Computed values

Within GGA-PBEsol, scandium oxysulfide (Sc2O2S) [P63/mmc, No. 194] (+1.5% axial strain in the [1-100] direction) is found to have a lowest zone-center optical phonon frequency (negative if imaginary) of 97.25 cm⁻¹, an average high-frequency dielectric constant of 6.455 and a direction-averaged n(0) of 2.541.
Within GGA-PBEsol, indium suboxide (In2O) [Pn-3m, No. 224] is found to have a lowest zone-center optical phonon frequency (negative if imaginary) of -85.93 cm⁻¹.